First-principles data

Within PBE+D3(BJ), HfTaS3Se [P3m1, No. 156] (-1.5% [1-100] uniaxial strain) is found to have a density of states within about 0.2 eV of the Fermi level of 0.357 states/eV per atom, an energy relative to the unstrained cell of 1.957 meV/atom and a uniaxial stress, positive in tension of -2.095 GPa.
Within PBE, MoW2 [P-3m1, No. 164] (lattice fixed to that of TiW2) is found to have a density of states within about 0.2 eV of the Fermi level of 0.489 states/eV per atom and a mean Fermi velocity of 8.050 10⁵ m/s.
Sb (elemental antimony) [Fm-3m, No. 225] was studied in revPBE, where its density of states within about 0.2 eV of the Fermi level equals 0.729 states/eV per atom and its mean Fermi velocity equals 13.30 10⁵ m/s.
HfMoTiN3 [Imm2, No. 44] was studied in LDA, where its density of states within about 0.2 eV of the Fermi level equals 0.402 states/eV per atom.
Within PBE, NiGeAs [F-43m] is found to have a density of states within about 0.2 eV of the Fermi level of 0.606 states/eV per atom and a mean Fermi velocity of 6.098 10⁵ m/s.
InBAsSb [Pmm2, No. 25] was studied in PBEsol, where its density of states within about 0.2 eV of the Fermi level equals 0.418 states/eV per atom and its mean Fermi velocity equals 6.546 10⁵ m/s.
Within optB88-vdW, TiPd2Hg [Fm-3m, No. 225] is found to have a density of states within about 0.2 eV of the Fermi level of 0.855 states/eV per atom and a mean Fermi velocity of 3.545 10⁵ m/s.
HfZrN2 [P4/mmm, No. 123] ((001) plane strained biaxially by +1%) was studied in MS2, where its density of states within about 0.2 eV of the Fermi level equals 0.302 states/eV per atom, its mean Fermi velocity equals 10.43 10⁵ m/s, its energy relative to the unstrained cell equals 4.490 meV/atom and its mean in-plane stress, positive in tension equals 6.549 GPa.
Within r2SCAN, IrPtSi2 [P21/m, No. 11] (ε_biax = -3.6% in the (001) plane, all other strains zero) is found to have a density of states within about 0.2 eV of the Fermi level of 0.115 states/eV per atom.
Sn2GeSi [Pmm2, No. 25] ((001) plane strained biaxially by +1.5%) was studied in TPSS, where its density of states within about 0.2 eV of the Fermi level equals 0.058 states/eV per atom.
Within LDA, AgAsSe2 [P4/mmm, No. 123] is found to have a density of states within about 0.2 eV of the Fermi level of 0.447 states/eV per atom.
1T-FeCl2 [P-3m1] (-3% biaxial strain in the (0001) plane) was studied in LDA, where its density of states within about 0.2 eV of the Fermi level equals 0.705 states/eV per atom, its mean Fermi velocity equals 1.695 10⁵ m/s, its spin polarisation near the Fermi level equals -100 % and its largest spin moment on one atom equals 3.418 μB. In the lab, unstrained FeCl2 (hexagonal, R-3m) shows an ordered moment of 4.4 μB (for Fe, neutron diffraction).
HfV2O6 [C222, No. 21] ((100) plane strained biaxially by -3%) was studied in r2SCAN, where its density of states within about 0.2 eV of the Fermi level equals 0.179 states/eV per atom, its spin polarisation near the Fermi level equals 100 % and its largest spin moment on one atom equals 0.991 μB.
Sc3PbC [Pm-3m, No. 221] was studied in WC, where its density of states within about 0.2 eV of the Fermi level equals 0.524 states/eV per atom.
α-titanium ((10-10) plane strained biaxially by -0.8%) was studied in rev-vdW-DF2, where its density of states within about 0.2 eV of the Fermi level equals 1.032 states/eV per atom and its mean Fermi velocity equals 2.640 10⁵ m/s.
Within PW91, Mn3Co3GaGe [P4mm, No. 99] is found to have a density of states within about 0.2 eV of the Fermi level of 0.825 states/eV per atom, a spin polarisation near the Fermi level of 6.98 % and a largest spin moment on one atom of 2.180 μB.